DFT results

## Ta4Nb3Mo4 (#12)
r2SCAN results
formation enthalpy: -0.09 eV per atom

## BaLaAu2Sn2 (#164)
r2SCAN results
formation enthalpy: -0.87 eV per atom

## VMoSb4 (#8)
r2SCAN results
remark: metallic, and in good metals electrons carry most of the heat
B/G ratio: 1.39
longitudinal speed of sound: 4.70 km/s
transverse sound velocity: 2.85 km/s
vm: 3.15 km/s
ΘD: 337 K
amorphous limit of the lattice thermal conductivity: 0.75 W m-1 K-1

## Ti(SO3)2 (P21/c)
r²SCAN+U results
B/G ratio: 1.58
longitudinal speed of sound: 5.37 km/s
transverse sound velocity: 3.15 km/s
vm: 3.49 km/s
ΘD: 439 K
amorphous limit of the lattice thermal conductivity: 1.2 W m-1 K-1

## SrZnF4 (P21/c)
r2SCAN results
pressure coefficient of the band gap dE_g/dP: 27.6 meV/GPa
calculated band gap volume deformation potential: -2.18 eV
calculated volume deformation potential of the minimum direct band gap: -3.03 eV
bulk modulus (K): 79.2 GPa

## BaSr8Ca2 (#12)
r2SCAN results
mean atomic volume: 56.4 A^3/atom

## CrPd4Au (#47)
r2SCAN results
mean atomic volume: 15.2 A^3/atom

## RbThReN4 (P21/m)
r2SCAN results
electron effective mass mn* (density of states): 1.5 m0
effective density of states in the conduction band at room temperature: 4.7e+19 cm⁻³
splitting between the lowest and second-lowest conduction bands: 0.28 eV
hole effective mass mp*: 6.0 m0
effective hole mass for density of states calculations: 15 m0
effective density of states in the valence band at room temperature: 1.4e+21 cm⁻³